Computed values

## 2H-MoTe2 (P6_3/mmc, No. 194), Mo-site Ti (Ti_Mo)
r2SCAN+rVV10 results
remark: this charge state isn't settled
Bader charge of the Ti atom (defect charge 0): 1.40 e

## CH3CH2CH3 adsorbed on Si/Ti-terminated C54-TiSi2(131) (axes a < b < c)
rev-vdW-DF2 results
remark: this method missed its lab check
adsorption energy (negative if bound): -0.68 eV
formation energy (against CH4(g) and H2(g)): 0.65 eV

## aqueous cleavage of the Ti-N bond of Ti(OH)3-NHTi(OH)3 (a cluster model of the oxidised surface of a nitride of Ti) by oxalic acid, 3 additional explicit water molecules, 1 M etchant, pathway in which the metal first binds the incoming group
ωB97M-V/SMD//B3LYP-D4 results
remark: this method missed its lab check; no saddle was found, so a constrained structure stands in for it; includes the metal's uptake of water; the metal may hold too few waters; forms with a further bridge, which can be much lower, were left out
electronic energy of the third transition state relative to the separated reactants (Ti-N breaks): -73.0 kJ/mol

## amorphous SiO2 bearing 4.1 silicon-bound CH3 groups per square nanometer, O atom (in C5H10O2; bonded to C, and to Si of the surface) of reacted tBuCOOH (turned into C6H13O2 (with CH3 from the slab, on Si)), at a coverage of 0.69/nm²
r2SCAN ΔSCF on r2SCAN+rVV10 geometries results
remark: not checked against measurements; one small patch, and a learned potential made the glass; other products may be lower
core-level O 1s binding-energy shift (relative to O bonded to C in gaseous tBuCOOH): -1.05 eV
initial-state part of the O 1s shift (relative to O bonded to C in gaseous tBuCOOH): 0.10 eV
final-state (screening) part of the O 1s shift (relative to O bonded to C in gaseous tBuCOOH): -1.15 eV

## gas-phase dissociative ionization e⁻ + Mo(MeCp)(CO)2(NO) → Mo(CO)2(NO)⁺ + MeCp + 2 e⁻
PBE0-D3(BJ)//ωB97X-D3(BJ) results
remark: not checked against measurements
thermochemical threshold energy at 0 K: 11.70 eV

## atomic F adsorbed on hydroxylated hexagonal La2O3(0001), with 10.0 OH per nm², surface coverage 0.83 /nm²
r2SCAN+rVV10 results
remark: not checked against measurements; one of several forms of this termination; the surface is metastable, as it has a lower form
adsorption energy (negative if bound): -3.49 eV
adsorption energy (against half a free F2 molecule): -2.63 eV

## SiCO glass without hydrogen (carbon content 9 at.%, represented by Si42C10O64), reaction Si-O + HCl → Si-Cl + H-O of one molecule with one Si-O bond, attack at the Si of one SiO3C1 unit, 1.7 Å bond picked for low saddle-point energy, leaving O shared by 2 Si with a bridging angle of 125°
PBE0-D3(BJ) on r2SCAN+rVV10 geometries results
remark: barely checked against measurements; the glass is a bond-switching model; probably about 0.2 eV too low, to judge by coupled cluster on molecules
transition-state energy (relative to the free gas and the empty glass): 0.31 eV
activation barrier (from the molecule's lowest state beside the bond): 0.79 eV

## gas-phase dissociation GaCl(NMe2) → GaCl + NMe2
PBE0-D3(BJ)//ωB97X-D3(BJ) results
remark: not checked against measurements
bond dissociation energy at 0 K: 0.81 eV